Computed values

barium palladium rhodium oxide (BaPdRhO6) [P312, No. 149] | r2SCAN meta-GGA (remark: without LO-TO splitting) | maximum zone-center phonon frequency (no LO-TO splitting): 650 cm-1
SrCa2WN4 [Pbca] | r2SCAN meta-GGA (remark: without LO-TO splitting) | maximum zone-center phonon frequency (no LO-TO splitting): 927 cm-1
Ca2NiWO6 [P21/c] | r2SCAN+U (remark: without LO-TO splitting) | maximum zone-center phonon frequency (no LO-TO splitting): 829 cm-1
CaO6SbTa [P-31c, No. 163] | r2SCAN meta-GGA (remark: without LO-TO splitting) | maximum zone-center phonon frequency (no LO-TO splitting): 734 cm-1
SrLa2Zn6 intermetallic [P6/mmm, No. 191] | r2SCAN meta-GGA (remark: has imaginary modes; without LO-TO splitting) | maximum zone-center phonon frequency (no LO-TO splitting): 160 cm-1
Cd2K2SeTe2 [C2/m, No. 12] | r2SCAN+rVV10 (remark: has imaginary modes; without LO-TO splitting) | maximum zone-center phonon frequency (no LO-TO splitting): 217 cm-1
rubidium sodium iridium oxide (Rb2Na2IrO4) [P21/c, No. 14] | r2SCAN meta-GGA (remark: without LO-TO splitting) | maximum zone-center phonon frequency (no LO-TO splitting): 714 cm-1
CrZr6I12 [R-3] | r2SCAN+rVV10 (remark: without LO-TO splitting) | maximum zone-center phonon frequency (no LO-TO splitting): 375 cm-1
barium iron rhodium oxide (Ba3FeRhO6) [R-3c, No. 167] | r2SCAN+U (remark: without LO-TO splitting) | maximum zone-center phonon frequency (no LO-TO splitting): 585 cm-1